Simulation summary

## Zr2Y3N4 (No. 12)
DFT (r2SCAN) results
shear modulus: 111 GPa
Young's modulus: 270 GPa

## ordered CdSe0.2S0.8 (No. 160)
DFT (r2SCAN) results
shear modulus: 17 GPa
Young's modulus: 46 GPa

## Sr3Mg6In5 (Immm)
DFT (r2SCAN) results
shear modulus: 23 GPa
Young's modulus: 57 GPa

## NaCaTiTaO6 (Pc)
r2SCAN+rVV10 results
shear modulus: 100 GPa
Young's modulus: 251 GPa

## PaZr (P4/mmm)
DFT (r2SCAN) results
shear modulus: 37 GPa
Young's modulus: 97 GPa

## Sc3YS6 (No. 11)
r2SCAN+rVV10 results
shear modulus: 43 GPa
Young's modulus: 112 GPa

## HgC2N2 (No. 122)
r2SCAN+rVV10 results
shear modulus: 5 GPa
Young's modulus: 13 GPa

## ordered Mg0.5Cd0.5Te (No. 122)
r2SCAN+rVV10 results
shear modulus: 13 GPa
Young's modulus: 36 GPa

## Ho2Te3 (No. 70)
DFT (r2SCAN) results
shear modulus: 23 GPa
Young's modulus: 58 GPa

## CuIn4 (Im-3m)
r2SCAN+rVV10 results
shear modulus: 25 GPa
Young's modulus: 66 GPa

## CoNd2N3 (No. 71)
DFT (r2SCAN) results
shear modulus: 103 GPa
Young's modulus: 257 GPa

## HfSiS (No. 129)
DFT (r2SCAN) results
shear modulus: 100 GPa
Young's modulus: 242 GPa